Computed values

4H-SiC, Co_C, on the 2a site with 4 Si neighbours at a mean 1.89 Å / r2SCAN / nearest-neighbour Co–C distance, charge state +2 2.10 angstrom / off-centre displacement of the Co atom at charge +2 1.37 angstrom / nearest-neighbour Co–Si distance, charge state +1 2.06 angstrom / off-centre displacement of the Co atom at charge +1 1.20 angstrom / nearest-neighbour Co–C distance, charge state 0 2.07 angstrom / off-centre displacement of the Co atom at charge 0 1.61 angstrom